* rhombohedral TlNaO2 (R-3m), -3% biaxial strain in the (0001) plane: PBEsol+D3(BJ) energy relative to the unstrained cell 16.62 meV/atom, mean in-plane stress, positive in tension -6.955 GPa